First-principles data

RbY(TeO3)2 (space group Pnma), on the r2SCAN structure
functional: G0W0@r2SCAN, plus r2SCAN's shift by spin-orbit coupling
calculated band gap: 5.36 eV

L12 Fe3Pt
functional: RPBE
a: 3.775 Å
expt.: a = 3.73 Å (L1_2, ordered, below 850 C)

Ba2O7Si2Zn (space group C2/c)
functional: HSEsol
formation energy: -2.94 eV per atom

ZrW2O8 (zirconium tungstate) (space group P213)
functional: revTPSS
a: 9.262 Å
expt.: a = 9.158 Å (cubic)

AlBr3 (aluminium bromide) (space group P21/c)
functional: LDA
calculated smallest direct gap: 3.52 eV

VMoO5 (vanadyl molybdate) (space group P4/n)
functional: r2SCAN
remark: in its own antiferromagnetic order
total magnetic moment per atom: 0.00 μB per atom

C-type scandium(III) oxide
functional: HSE06+D3
bulk modulus K: 192 GPa
expt.: bulk modulus = 154 GPa

C15 Laves phase CeIr2
functional: PBE+D3
total magnetic moment per atom: 0.00 μB per atom

Li2B4O7 (dilithium tetraborate) (space group I41cd)
functional: revPBE
ion-clamped dielectric constant: 2.46

1T-platinum(IV) sulfide
functional: r2SCAN+rVV10
remark: the highest of several in any direction
zone-centre longitudinal optic mode frequency: 344 1/cm

cubic silicon diarsenide
functional: vdW-DF2
calculated band gap: 0.00 eV

Ru2SiTi (space group Fm-3m)
functional: r2SCAN
formation energy: -0.97 eV per atom

Pd2ZrGa (space group Fm-3m)
functional: revPBE
formation energy: -0.71 eV per atom

paraelectric CDP
functional: PBEsol
single-crystal elastic constant C33: 32.5 GPa
single-crystal elastic constant C44: 9.1 GPa
single-crystal elastic constant C66: 6.1 GPa

In2O16Rb2Te6 (space group P-1)
functional: optB86b-vdW
calculated band gap: 2.97 eV

CsCl-type CoHf
functional: r2SCAN
a: 3.164 Å
expt.: a = 3.165 Å (primitive cubic, powder, mechanically alloyed)